Computed values

Na2MnSnI6 [R3]
functional: PET-OMat-S (machine-learned potential)
remark: without LO-TO splitting
highest-frequency Γ mode without LO–TO splitting: 136 cm⁻¹

ZrPtSSe3 [P3m1], +2.25% biaxial strain in the (0001) plane, other dimensions held
functional: rVV10
remark: without LO-TO splitting
highest-frequency Γ mode without LO–TO splitting: 277 cm⁻¹

CsAuMgTe2 [Cmme]
functional: r²SCAN
remark: without LO-TO splitting
highest-frequency Γ mode without LO–TO splitting: 285 cm⁻¹

Sr2TeI2 [P-3m1], +2% biaxial strain in the (0001) plane, other dimensions held
functional: vdW-DF-cx
remark: without LO-TO splitting
highest-frequency Γ mode without LO–TO splitting: 150 cm⁻¹

HfSn2O6 [P-31m]
functional: LDA+U
remark: without LO-TO splitting
highest-frequency Γ mode without LO–TO splitting: 724 cm⁻¹

TaNi2 [Immm]
functional: PET-OMAD-S (machine-learned potential)
remark: without LO-TO splitting
highest-frequency Γ mode without LO–TO splitting: 248 cm⁻¹

Hf2Al [I4/mcm]
functional: HSE
remark: without LO-TO splitting
highest-frequency Γ mode without LO–TO splitting: 419 cm⁻¹

Sr3InO [Pm-3m], -2% biaxial strain in the (001) plane
functional: HSE03
remark: without LO-TO splitting
highest-frequency Γ mode without LO–TO splitting: 243 cm⁻¹

LiBeAs [P4/nmm], +1.5% biaxial strain in the (100) plane
functional: GGA-PBEsol
remark: without LO-TO splitting
highest-frequency Γ mode without LO–TO splitting: 555 cm⁻¹

Nb2TiSnS8 [P-1], +1.5% uniaxial strain along [001]
functional: rVV10
remark: without LO-TO splitting
highest-frequency Γ mode without LO–TO splitting: 322 cm⁻¹

Zr4BN3 [Pm-3m]
functional: HSE
remark: without LO-TO splitting
highest-frequency Γ mode without LO–TO splitting: 586 cm⁻¹

KGaSnS4 [I-4]
functional: MACE-MPA-0 (machine-learned potential)
remark: without LO-TO splitting
highest-frequency Γ mode without LO–TO splitting: 351 cm⁻¹

TaTiRu6 [P4/mmm]
functional: PET-OMAD-S (machine-learned potential)
remark: without LO-TO splitting
highest-frequency Γ mode without LO–TO splitting: 245 cm⁻¹

La3ZnIn2 [P4/mmm], +2.25% biaxial strain in the (001) plane
functional: r²SCAN
remark: without LO-TO splitting
highest-frequency Γ mode without LO–TO splitting: 111 cm⁻¹

HgZn3S4 [Cm], at 1.5 GPa
functional: GGA-PBEsol
remark: without LO-TO splitting
highest-frequency Γ mode without LO–TO splitting: 341 cm⁻¹

Al2B3N4Sb [Imm2]
functional: GGA-PBEsol
remark: without LO-TO splitting
highest-frequency Γ mode without LO–TO splitting: 962 cm⁻¹

V2MoTe6 [C2/m], -1.5% uniaxial strain along [010]
functional: r2SCAN+D3(BJ)
remark: without LO-TO splitting
highest-frequency Γ mode without LO–TO splitting: 325 cm⁻¹

BeZn4Se4Te [Imm2]
functional: GGA-PBEsol
remark: without LO-TO splitting
highest-frequency Γ mode without LO–TO splitting: 487 cm⁻¹

D03 Ta3W [Fm-3m]
functional: PET-OMat-S (machine-learned potential)
remark: without LO-TO splitting
highest-frequency Γ mode without LO–TO splitting: 174 cm⁻¹

Rb2NbSeCl5 [I4mm], at 6 GPa
functional: r2SCAN+D3(BJ)
remark: without LO-TO splitting
highest-frequency Γ mode without LO–TO splitting: 371 cm⁻¹

chalcopyrite copper aluminum ditelluride, -2.4% biaxial strain in the (001) plane, other dimensions held
functional: r²SCAN
remark: without LO-TO splitting
highest-frequency Γ mode without LO–TO splitting: 341 cm⁻¹

ScRuNiGa [F-43m], on the lattice of ScRuNiAl
functional: r²SCAN
remark: without LO-TO splitting
highest-frequency Γ mode without LO–TO splitting: 270 cm⁻¹

Ni5Ag [P4/mmm], on the lattice of Ni5Cu
functional: HSE
remark: without LO-TO splitting
highest-frequency Γ mode without LO–TO splitting: 325 cm⁻¹

V5Ni [P2/m], +1.5% biaxial strain in the (001) plane, other dimensions held
functional: PET-OMat-S (machine-learned potential)
remark: without LO-TO splitting
highest-frequency Γ mode without LO–TO splitting: 275 cm⁻¹